NaCrF6 (sodium chromium fluoride) [Fm-3m], (001) face, 8.1 Å film / DFT (LDA) / net magnetization: 0.12 μB per atom